Computed values

Formula	Space group	System	Method	Result
tetragonal Ti$_4$Ni$_4$In$_2$BiSb	I-4, No. 82	-	GW (G₀W₀@r2SCAN)	calculated electronic band gap 0.8 eV
orthorhombic MgScB$_4$	Pmma, No. 51	2/2 superlattice	DFT (r2SCAN)	E$_f$ -0.6 eV atom⁻¹
rhombohedral KTaO$_3$	R-3, No. 148	-	DFT (r2SCAN)	lowest Γ-point phonon frequency excluding acoustic modes (imaginary reported as negative) 96.98 cm⁻¹
cubic Na$_3$SbSe$_4$	I-43m, No. 217	-	hybrid DFT (HSE06)	calculated electronic band gap 2.1 eV